First-principles data

Task: estimate the r²SCAN ΔSCF on r²SCAN+rVV10 geometries result for a surface Mo atom (bonded to 10 Mo, and to C and Ga of the adsorbate; 0.1 Å above the adsorbate-free surface's top heavy atom; one of 3 alike) beside intact adsorbed GaMe3 on bare Mo(110) (coverage 0.89 per nm²) (remark: its lab check passed, but had no case like this; at best metastable, as a reacted form is lower).
Answer: core-level Mo 3d5/2 binding energy (from the Fermi level, calibrated to one measured line) 227.77 eV, core-level Mo 3d5/2 binding-energy shift (relative to the substrate's own line) -0.12 eV, initial-state part of the Mo 3d5/2 shift (relative to the substrate's own line) 0.02 eV and final-state (screening) part of the Mo 3d5/2 shift (relative to the substrate's own line) -0.14 eV